First-principles data

formula; symmetry; theory; remark; result; measured
NaCl-type erbium bismuthide; -; r²SCAN+rVV10; -; "Er 5d projected DOS at the Fermi level (states/eV per Er atom) 0.14; Bi 6s projected DOS at the Fermi level (states/eV per Bi atom) 0.001; Bi 6p projected DOS at the Fermi level (states/eV per Bi atom) 0.080"; -
PtAu2Sn8; C2/m; r²SCAN; -; "bare plasma frequency ωpl 5.41 eV; rms Fermi velocity ⟨v_F²⟩^(1/2) 8.47 ×10⁵ m/s; product of electrical resistivity ρ and carrier mean free path λ 15.2 ×10⁻¹⁶ Ω m²; ωp,min 4.82 eV; largest principal plasma frequency 6.01 eV; resistivity × MFP along the best axis 12.3 ×10⁻¹⁶ Ω m²"; -
tetragonal cesium lead chromium bromide (Cs2PbCrBr6); No. 139; r²SCAN+U+rVV10; -; formation energy from the elements -1.44 eV atom⁻¹; -
LaCuTe2; P2/m; r²SCAN+rVV10; -; "mean net atomic charge of La from Bader analysis 1.67 e; mean net atomic charge of Cu from Bader analysis 0.18 e; mean net atomic charge of Te from Bader analysis -0.93 e"; -
tetragonal intermetallic YPtGa2Al4; No. 123; r²SCAN; -; "electric field gradient (EFG) Vzz at yttrium nuclei 4.29 ×10²¹ V/m²; Y quadrupolar asymmetry parameter ηQ 0.00; electric field gradient (EFG) Vzz at gallium nuclei -1.32 ×10²¹ V/m²; Ga quadrupolar asymmetry parameter ηQ 0.00; Ga quadrupolar coupling constant CQ (absolute value) 5.45 MHz; frequency of the uppermost Ga NQR line 2.73 MHz"; -
orthorhombic scandium indium boride (Sc3InB4); No. 47; r²SCAN; -; "ε1 at 633 nm 3.2; ε″(633 nm) 14"; -
orthorhombic EuNH; No. 62; r²SCAN; -; mean atomic volume 12.8 A^3/atom; -
Nb6Mn5Fe; Immm; r²SCAN; -; (ρλ)_max (worst transport axis) 21.8 ×10⁻¹⁶ Ω m²; -
Ca2CrN3; P-1; r²SCAN shifted to the HSE06 gap; -; "long-wavelength refractive index 2.56; ion-clamped dielectric constant 6.55; RI at 589 nm 2.88; double refraction at long wavelengths 0.435; birefringence at 589 nm 0.642; photon energy hν at the 1 per micron onset of direct absorption 2.19 eV"; -
tetragonal barium calcium zirconium oxide (Ba4CaZr5O15); No. 123; r²SCAN; -; conduction-band effective mass 0.59 m_0; -
orthorhombic tantalum aluminum carbide (Ta4AlC2); No. 63; r²SCAN; -; "Ta 5d PDOS per atom integrated over occupied states 3.9; centre of gravity of the occupied Ta 5d states with respect to the Fermi energy -3.33 eV; Al 3p PDOS per atom integrated over occupied states 2.3; centre of gravity of the occupied Al 3p states with respect to the Fermi energy -3.34 eV; C 2p PDOS per atom integrated over occupied states 3.3; centre of gravity of the occupied C 2p states with respect to the Fermi energy -4.82 eV"; -
rhombohedral BTe; No. 166; r²SCAN+rVV10; -; "elastic modulus c11 187 GPa; elastic modulus c12 30.4 GPa; elastic modulus c13 7.0 GPa; elastic modulus c33 31.9 GPa; elastic modulus c44 13.2 GPa; elastic modulus c14 -0.3 GPa"; -
Sc2ZrCo4Ge4; Immm; r²SCAN; -; "bare plasma frequency ωpl 1.53 eV; rms Fermi velocity ⟨v_F²⟩^(1/2) 1.60 ×10⁵ m/s; product of electrical resistivity ρ and carrier mean free path λ 36.5 ×10⁻¹⁶ Ω m²; ωp,min 1.43 eV; largest principal plasma frequency 1.69 eV; resistivity × MFP along the best axis 31.2 ×10⁻¹⁶ Ω m²"; -
monoclinic calcium hafnium zirconium phosphide (Ca2HfZrP4); No. 10; r²SCAN; -; compression modulus 87 GPa; -
Ruddlesden-Popper Ba4Zr3S10; No. 139; r²SCAN+rVV10; -; compression modulus 70 GPa; -
monoclinic intermetallic Sr2MgIn2; No. 12; r²SCAN; metallic, and in good metals electrons carry most of the heat; "bulk modulus divided by modulus of rigidity 2.07; longitudinal sound velocity 3.47 km s⁻¹; transverse acoustic velocity 1.88 km s⁻¹; average elastic wave velocity vm 2.10 km s⁻¹; TD 195 K; theoretical minimum κL 0.39 W m⁻¹ K⁻¹"; -
triclinic C16H20CuN14; No. 2; r²SCAN+rVV10; -; "⟨V_Bader⟩(Cu) 10.3 Å^3; ⟨V_Bader⟩(C) 7.3 Å^3; ⟨V_Bader⟩(N) 15.5 Å^3; ⟨V_Bader⟩(H) 5.1 Å^3"; -
rhombohedral intermetallic NiPd4; No. 166; r²SCAN; -; "volume magnetization μ0M 0.38 T; DOS spin polarization at EF -60 %"; -
gibbsite Al(OH)3; P21/c; r²SCAN+rVV10 shifted to the HSE06 gap; -; "long-wavelength refractive index 1.58; ion-clamped dielectric constant 2.49; RI at 589 nm 1.59; double refraction at long wavelengths 0.010; birefringence at 589 nm 0.010; Abbe coefficient 90"; refractive index = 1.57 (mean index), size of the birefringence = 0.02 (gibbsite, at 589 nm)
tetragonal strontium palladium gallium germanide (Sr2PdGa3Ge4); No. 115; r²SCAN; -; "interband part of Im ε(ω) at a photon energy of 3 eV 16; interband part of Im ε(ω) at a photon energy of 5 eV 7.4"; -
tetragonal sodium cadmium aluminum selenide (NaCd2AlSe4); No. 121; HSE; -; calculated energy gap 2.36 eV; -
orthorhombic TbRe2SiC; No. 63; r²SCAN; -; "⟨V_Bader⟩(Tb) 15.6 Å^3; ⟨V_Bader⟩(Re) 17.6 Å^3; ⟨V_Bader⟩(Si) 13.6 Å^3; ⟨V_Bader⟩(C) 13.1 Å^3"; -
rhombohedral lanthanum(III) telluride; No. 167; r²SCAN+rVV10; -; "⟨V_Bader⟩(La) 24.3 Å^3; ⟨V_Bader⟩(Te) 51.8 Å^3"; -
tetragonal Cs2SrI2Cl2; No. 139; r²SCAN+rVV10; -; E(VB) − E(VB−1) 0.00 eV; -